DFT results

Q: What does MACE-MPA-0+D3(BJ) (machine-learned potential) give for RbK5I6 [C2/m, No. 12]?
A: The Hill shear modulus is 6.41 GPa and the Young's modulus E in the Hill approximation is 16.57 GPa.

Task: estimate the EAM (force field) result for CoPd2Fe [P2/m, No. 10].
Answer: Hill shear modulus 58.03 GPa, Young's modulus E in the Hill approximation 157.6 GPa, polycrystalline Poisson's ratio ν (Hill average) 0.358, longitudinal sound speed in the polycrystalline material 5.054 km s⁻¹, transverse sound velocity vt of the polycrystalline aggregate 2.377 km s⁻¹ and elastic Debye temperature θD 336.6 K

Task: estimate the PET-OMat-S (machine-learned potential) result for ordered Hf0.5Ti0.5Si2 [F222, No. 22].
Answer: Hill shear modulus 91.49 GPa and Young's modulus E in the Hill approximation 223.6 GPa

Task: estimate the MACE-MPA-0 (machine-learned potential) result for LiCoAl2 [Fm-3m].
Answer: Hill shear modulus 70.64 GPa, Young's modulus E in the Hill approximation 173.0 GPa, elastic constant C11 165.1 GPa, elastic constant C12 74.52 GPa, elastic constant C44 95.15 GPa and polycrystalline Poisson's ratio ν (Hill average) 0.225

Q: What does MACE-MPA-0 (machine-learned potential) give for Li2TaAsO6 [R-3]?
A: The Hill shear modulus is 106.8 GPa, the Young's modulus E in the Hill approximation is 261.5 GPa, the elastic constant C11 is 291.0 GPa, the elastic constant C12 is 58.57 GPa, the elastic constant C13 is 111.9 GPa and the elastic constant C33 is 278.6 GPa.

Task: estimate the PET-OMat-S (machine-learned potential) result for PbFe2HfO6 [R3, No. 146].
Answer: Hill shear modulus 52.73 GPa, Young's modulus E in the Hill approximation 139.5 GPa, elastic constant C11 246.9 GPa, elastic constant C12 120.8 GPa, elastic constant C13 75.81 GPa and elastic constant C33 176.2 GPa

Task: estimate the PET-OMat-S (machine-learned potential) result for Na5YSe2S2 [P21].
Answer: Hill shear modulus 8.87 GPa and Young's modulus E in the Hill approximation 23.41 GPa

Task: estimate the PET-MAD-S 1.6 (machine-learned potential) result for Ga2AlP2Sb [Cm, No. 8].
Answer: Hill shear modulus 40.16 GPa, Young's modulus E in the Hill approximation 100.6 GPa, polycrystalline Poisson's ratio ν (Hill average) 0.252, theoretical Vickers hardness (Hv, empirical model) 6.065 GPa, longitudinal sound speed in the polycrystalline material 5.350 km s⁻¹ and transverse sound velocity vt of the polycrystalline aggregate 3.080 km s⁻¹

Task: estimate the PET-OMat-S (machine-learned potential) result for Ni3Sn3Si [Cm, No. 8].
Answer: Hill shear modulus 43.09 GPa, Young's modulus E in the Hill approximation 113.8 GPa, polycrystalline Poisson's ratio ν (Hill average) 0.320, longitudinal sound speed in the polycrystalline material 4.538 km s⁻¹, transverse sound velocity vt of the polycrystalline aggregate 2.334 km s⁻¹ and elastic Debye temperature θD 303.8 K

Task: estimate the SevenNet-0 (machine-learned potential) result for Ga2AlAs3 [Cm] (Cm order with 50% unlike pairs).
Answer: Hill shear modulus 28.76 GPa and Young's modulus E in the Hill approximation 74.57 GPa

Q: What does MACE-MPA-0 (machine-learned potential) give for Fe3ZnN [Pm-3m]?
A: The Hill shear modulus is 79.55 GPa, the Young's modulus E in the Hill approximation is 205.7 GPa, the elastic constant C11 is 273.1 GPa, the elastic constant C12 is 111.4 GPa, the elastic constant C44 is 78.70 GPa and the polycrystalline Poisson's ratio ν (Hill average) is 0.293.

Q: What does PET-MAD-S 1.6 (machine-learned potential) give for Mg3Cd3SeTe5 [P3m1, No. 156]?
A: The Hill shear modulus is 11.57 GPa, the Young's modulus E in the Hill approximation is 31.45 GPa, the elastic constant C11 is 52.54 GPa, the elastic constant C12 is 30.39 GPa, the elastic constant C13 is 26.65 GPa and the elastic constant C33 is 63.32 GPa.

Q: What does DFT-PBEsol give for Ga3PSb2 [I-4m2, No. 119] (on the lattice of Ga3AsSb2)?
A: The Hill shear modulus is 34.22 GPa, the Young's modulus E in the Hill approximation is 83.41 GPa, the elastic constant C11 is 99.70 GPa, the elastic constant C12 is 15.51 GPa, the elastic constant C13 is 33.06 GPa and the elastic constant C33 is 82.29 GPa.

Q: What does DFT-PBE give for YIn2GaO6 [P-6m2, No. 187]?
A: The Hill shear modulus is 45.00 GPa, the Young's modulus E in the Hill approximation is 122.1 GPa, the elastic constant C11 is 208.4 GPa, the elastic constant C12 is 148.4 GPa and the elastic constant C13 is 90.62 GPa.

Q: What does SevenNet-0 (machine-learned potential) give for InGa2AlSb4 [Cm]?
A: The Hill shear modulus is 14.36 GPa and the Young's modulus E in the Hill approximation is 38.52 GPa.

Task: estimate the PET-OMat-S (machine-learned potential) result for Fe4TeSO12 [Cmmm, No. 65].
Answer: Hill shear modulus 55.40 GPa and Young's modulus E in the Hill approximation 149.9 GPa